{"formula": "reaction Si2H6* → 2 SiH3* on Ni-terminated δ-Ni2Si(100) (axes b < a < c) precovered with 13.4 Si per nm²", "case": "simulation cell of 1.05 nm² in the surface plane", "xc": "rev-vdW-DF2", "remark": "this method missed its lab check on clean surfaces' barriers", "activation energy from the adsorbed reactant [eV]": 1.26, "transition-state energy relative to the gas-phase reactant [eV]": 0.81}
{"formula": "CH3CH2CH2CH* → CH3CH2CH2C* + H* step on the (101) face of Al/Cu-terminated θ-CuAl2", "xc": "optB88-vdW//rev-vdW-DF2", "remark": "the same calculation in rev-vdW-DF2 missed its lab check", "activation energy from the adsorbed reactant [eV]": 1.19}
{"formula": "elementary step SiF4* → F* + SiF3* on an Si-terminated MnP-type RhSi(011) slab (lattice setting b < a < c) carrying 15.2 preadsorbed Si per nm²", "case": "simulation cell of 1.58 nm² in the surface plane", "xc": "RPBE//rev-vdW-DF2", "remark": "the reactant is unbound in this method, so this means little", "activation energy from the adsorbed reactant [eV]": 1.00}
{"formula": "the reaction Ti(C6H6)* → Ti(cyclo[CCHCHCHCHCH])* + H* on Si/Ti-terminated C54-TiSi2(131) (axes a < b < c)", "xc": "rev-vdW-DF2", "remark": "this method missed its lab check", "activation energy from the adsorbed reactant [eV]": 0.98}
{"formula": "dissociation of adsorbed Rh(cyclo[CCHCHCHCH])(CO)2 into Rh(CO)2* and cyclo[CCHCHCHCH]* on Rh(100)", "xc": "RPBE//rev-vdW-DF2", "remark": "an adsorbate's ring lies on the surface, and has nearly left its metal", "activation energy from the adsorbed reactant [eV]": 0.62}
{"formula": "H loss from adsorbed NH3 to give NH2* and H* on Ir(211) after preadsorption of 1.6 C5H5 per nm²", "case": "simulation cell of 1.82 nm² in the surface plane", "xc": "r2SCAN+rVV10//rev-vdW-DF2", "remark": "the same calculation in rev-vdW-DF2 missed its lab check on clean surfaces' barriers", "activation energy from the adsorbed reactant [eV]": 1.06, "reverse reaction barrier with respect to separately adsorbed products [eV]": 1.83}
{"formula": "reaction SiH3Cl* → SiH2Cl* + H* on Si-terminated PtSi(011) (axes b < a < c) precovered with 15.8 Si per nm²", "case": "simulation cell of 1.58 nm² in the surface plane", "xc": "RPBE//rev-vdW-DF2", "remark": "the search may have missed a lower arrangement of the layer; the reactant is unbound in this method, so this means little", "activation energy from the adsorbed reactant [eV]": 0.57}
{"formula": "the reaction AlH(CH3)2* → AlH(CH3)* + CH3* on Al-terminated RuAl(100) precovered with 13.0 F per nm²", "case": "1.07 nm² cell", "xc": "rev-vdW-DF2", "remark": "this method missed its lab check on clean surfaces' barriers; the surface itself rearranges; the barrier may be too high, as the path starts above the reactants' lowest state; the saddle has no imaginary mode on a rigid slab; the layer rearranges into a higher form than its reference, and a lower one may exist; the saddle is mainly another motion than the bond's breaking", "activation energy from the adsorbed reactant [eV]": 1.17}
{"formula": "cleavage of RuCl4* into RuCl3* and Cl* on CsCl-structured RuSi(110) with Ru/Si termination and 12.3 preadsorbed H per nm²", "case": "simulation cell of 0.97 nm² in the surface plane", "xc": "RPBE//rev-vdW-DF2", "remark": "the surface itself rearranges; the layer rearranges into a higher form than its reference, and a lower one may exist; the saddle has no imaginary mode on a rigid slab; the reactant is unbound in this method, so this means little; the top lies below the separated reactants or products", "activation energy from the adsorbed reactant [eV]": -0.14}
{"formula": "surface reaction NH2* → NH* + H* on aluminum-terminated D023-ZrAl3(110)", "xc": "RPBE//rev-vdW-DF2", "activation energy from the adsorbed reactant [eV]": 1.53}
{"formula": "the reaction Al(CH3)3* → Al(CH3)2* + CH3* on Al-terminated Al3Ta(110) precovered with 15.1 F per nm²", "case": "1.4 nm² cell", "xc": "rev-vdW-DF2", "remark": "this method missed its lab check on clean surfaces' barriers; the surface itself rearranges; the layer rearranges into a lower form than its reference; the layer has a lower arrangement that the search missed; counts from the reactant's rearranged layer; the top may be too high, as its layer is in a higher form than the reactant's; the search may have missed a lower arrangement of the layer; may include a further rebuilding of the surface; the path may rise further; only an estimate, as no saddle converged", "activation energy from the adsorbed reactant [eV]": 0.78}
{"formula": "reaction HfCp2(NH)Cl2* → HfCp2(NH)Cl* + Cl* on Hf/N-terminated HfN(100)", "xc": "RPBE//rev-vdW-DF2", "remark": "the saddle has no imaginary mode on a rigid slab", "activation energy from the adsorbed reactant [eV]": 0.34}